orthorhombic AlB5P6 (Amm2) by optB88-vdW (remark: doubtful: it includes the strain energy of another functional's geometry) -> ΔHf 0.1 eV atom⁻¹
rhombohedral YSc2In2N5 (yttrium scandium indium nitride) (R3m) by PET-MAD-S 1.6 (machine-learned potential) -> ΔHf -1.2 eV atom⁻¹